Simulation summary

compound  space group  case  measured  theory  computed band gap [eV]
zinc-blende Si0.5Ge0.5  -  -  Si0.5Ge0.5 (alloy, amorphous): optical gap 1.45 eV (film, hydrogenated a-Si,Ge:H, about 50 at.% Ge, glow discharge, Tauc plot)  GW (G0W0 from PBE)  1.05
GaBP2  R3m, #160  (0001) in-plane biaxial strain of +2%  -  HSE06@PBE  1.42
ordered Ga0.5Al0.5As  P3m1, #156  P3m1-ordered, unlike-pair fraction 33%  -  GGA-PBEsol  0.81
Li8HfO6  R-3, #148  (11-20) in-plane biaxial strain of -2.4%  -  GGA-PBEsol  5.48